crystal; symmetry; system; method; CBM depth below vacuum [eV]
Rh2O3; Pbcn; (100) surface, 3.6 Å film; r2SCAN+SOC; 4.07
C3NH5Br; P-1; sheet, 1 layer; r2SCAN; 2.97
TiRhAs; -; slab model of the (110) surface, around 8 Å in thickness, indices relative to the ordered structure's axes, outermost As exchanged for Sb; HSE06; 3.98
orthorhombic GaNbO4; Pnc2; (010) slab, film thickness 9.3 Å; optPBE-vdW; 5.57
cubic CaTiF6; Fm-3m; (001) slab, film thickness 16.5 Å; PBEsol; 4.70
monoclinic Ca3Al2Ge4; C2/m; (110) slab, film thickness 3.8 Å; PBEsol; 3.36
trigonal CaAg2S2; P-3m1; (10-11) slab, film thickness 9.5 Å; PBEsol; 3.60
rhombohedral In2Al2BAs5; R3m; (11-20) slab, film thickness 8.0 Å; TM; 4.04